| formula | symmetry | system | experiment | functional | remark | result |
|---|---|---|---|---|---|---|
| Ba3MgTe2S3 | P21 | - | - | r2SCAN+rVV10 | - | rigidity modulus 13 GPa; modulus of elasticity 31 GPa |
| Ni<sub>3</sub>Cd<sub>2</sub>O<sub>8</sub> | C2/m | - | - | r2SCAN+U | - | rigidity modulus 60 GPa; modulus of elasticity 160 GPa |
| ZrB<sub>12</sub>(3 3 1) surface | Fm-3m | - | - | DFT (r2SCAN) | - | specific surface energy 2.87 J/m2 |
| Sc2AlC | P63/mmc | - | - | DFT (r2SCAN) | - | total magnetic moment per atom 0.00 μB/atom |
| CrCuKO<sub>4</sub>F | Pna2<sub>1</sub> | - | - | hybrid DFT (HSE06) | - | calculated bandgap 3.02 eV |
| Be<sub>2</sub>B<sub>2</sub>O<sub>5</sub> | P2<sub>1</sub> | - | - | DFT (r2SCAN) | - | rigidity modulus 159 GPa; modulus of elasticity 377 GPa |
| MoWNi<sub>2</sub>Se<sub>4</sub>Cl<sub>4</sub> | P-6m2 | temperature: 300 | - | r2SCAN+rVV10 | without scattering by spins | isotope-pure κ<sub>ph</sub> at T = 300 K, averaged over directions (BTE, r2SCAN) 23.62 W/(m·K) |
| AlV<sub>2</sub>Ti<sub>2</sub>C<sub>3</sub> MAX phase | - | spin-orbit: if heavy | - | phonons alone in r2SCAN, at 300 K | - | intrinsic (phonon-limited) resistivity ρ at 300 K 23.97 uOhm cm; electron mean free path λ at 300 K (r2SCAN, with any SOC correction) 8.6 nm |
| CuNaO<sub>2</sub> | C2/m | - | - | r2SCAN+rVV10 | - | calculated density 4.43 g/cm3; decomposition energy (negative if stable) -87 meV atom⁻¹; cohesive energy (E<sub>coh</sub>) 3.93 eV atom⁻¹ |
| Na<sub>9</sub>Be<sub>3</sub>B<sub>11</sub>O<sub>24</sub> | R3 | - | - | DFT (r2SCAN) | - | static relative permittivity 5.3 |
| HgTi<sub>5</sub>B<sub>8</sub> | P-6m2 | - | - | phonons alone in r2SCAN, at 300 K | - | r2SCAN electron mean free path at 300 K 22.5 nm |
| Be<sub>4</sub>Te<sub>3</sub>Se | P-43m | - | - | DFT (r2SCAN) | - | total magnetic moment per atom 0.00 μB/atom |
| In<sub>8</sub>Hf<sub>2</sub>C | R-3m | - | - | a learned potential, on a structure that the potential relaxed and DFT didn't | - | MLIP-relaxed volume (no DFT relaxation) 22.41 Å3/atom; MLIP formation energy (MLIP-relaxed structure, no DFT relaxation) -0.273 eV atom⁻¹; energy relative to competing phases from a machine-learning potential, on a geometry optimized with the potential but not with DFT 33 meV atom⁻¹ |
| Tc<sub>2</sub>TiSi | Fm-3m | - | - | DFT (r2SCAN) | - | atomic volume 13.7 Å3/atom |
| Ir3Si2 | R-3c | - | Ir3Si2 (hexagonal, P63/mmc): density = 15.22 g/cm³ | DFT (r2SCAN) | - | calculated density 14.70 g/cm3; decomposition energy (negative if stable) 227 meV atom⁻¹; cohesive energy (E<sub>coh</sub>) 6.59 eV atom⁻¹; electronic DOS g(E<sub>F</sub>) 0.49 per eV per atom |
| stannite ZnAg<sub>2</sub>SiSe<sub>4</sub> | - | temperature: 300 | - | DFT (r2SCAN) | - | LTC in the direction of easiest heat flow at 300 K from the phonon Boltzmann equation at the r2SCAN level 0.94 W/(m·K); isotope-pure κ<sub>ph</sub> at T = 300 K, averaged over directions (BTE, r2SCAN) 0.84 W/(m·K); Γ<sub>4ph</sub>/Γ<sub>total</sub> of heat-carrying phonons at 300 K (r2SCAN, BTE) 25.1 %; phonon mean free path at 50% cumulative lattice thermal conductivity at 300 K (BTE, r2SCAN) 5.3 nm; κ<sub>lat</sub> along the a axis at 300 K from the phonon Boltzmann equation in r2SCAN 0.94 W/(m·K); b-axis lattice thermal conductivity at 300 K from the Boltzmann transport equation with r2SCAN 0.94 W/(m·K) |
| Nb<sub>2</sub>TaB<sub>2</sub>(3 0 1) surface | P4/mbm | - | - | DFT (r2SCAN) | - | workfunction 4.04 eV |
| AlLu<sub>3</sub>SrSiO<sub>9</sub> | P2<sub>1</sub>/c | - | - | DFT (r2SCAN) | - | bulk modulus 138 GPa |
| Fe<sub>8</sub>K<sub>2</sub>CsTe<sub>8</sub> | Immm | - | - | r2SCAN, harmonic | - | r2SCAN wavenumber of the lowest Γ-point optical phonon (negative when imaginary) 18 cm-1; highest Γ-point phonon frequency without LO-TO splitting (r2SCAN) 241 cm-1; DFT (r2SCAN) frequency of the lowest-lying period-doubling lattice mode (imaginary taken as negative) 8 cm-1; wavenumber of the largest imaginary mode at the r²SCAN level (written as negative, 0 if absent) 0 cm-1; phonon cutoff frequency from r2SCAN 242 cm-1; r²SCAN mean phonon frequency 125 cm-1 |
| NiCo<sub>2</sub>B(0 2 1) surface | Pnma | - | - | DFT (r2SCAN) | - | workfunction 4.77 eV |
| PbCa<sub>2</sub>S<sub>3</sub> | P-3m1 | - | - | r2SCAN+rVV10 | - | CBM effective mass 0.56 m_e |
| tetragonal Nb<sub>4</sub>N<sub>3</sub>(1 0 0) surface | - | - | - | DFT (r2SCAN) | - | specific surface energy 1.76 J/m2 |
| Cs<sub>3</sub>NiO<sub>4</sub> | P-1 | - | - | r2SCAN+U | - | E<sub>f</sub> -1.21 eV atom⁻¹ |
| Rb2HfO3 | P21 | gap: HSE06, wavelength: 470, thickness: 500 | - | r2SCAN with independent particles and HSE06's gap, at 470 nm | - | refractive index n at 470 nm (below the direct band gap) 1.72; optical birefringence at λ = 470 nm (provided ħω is below the direct bandgap) 0.032 |